First-principles data

According to optB88-vdW//r²SCAN+rVV10, the reaction F* + MoOCl4 → Cl* + MoOFCl3 on amorphous SiO2 with 4.1 F per nm² (1.45 nm² cell) (remark: r2SCAN+rVV10 missed its lab check on barriers; a higher saddle may lie on the way; one patch of a glass that a learned potential made; the slab has a lower form) has a barrier height measured from the adsorbed state of 1.36 eV and an apparent barrier (transition state vs. separated reactants) of 0.50 eV.